Simulation summary

r²SCAN+D3(BJ) predicts that orthorhombic ordered Zr$_{0.5}$Ti$_{1.5}$N in Amm2, orthorhombic has a formation energy of -1.45 eV per atom.